## a-Ge25Se60Te15
r2SCAN with HSE06's shift results
remark: a learned potential made the glass
n at 1550 nm: 2.678